First-principles data

Sn3Se2Te [P-3m1], neutral missing tin atom (next to 3 Se and 3 Te), 24-atom supercell, elemental reference states
functional: PBEsol
E_f: 0.92 eV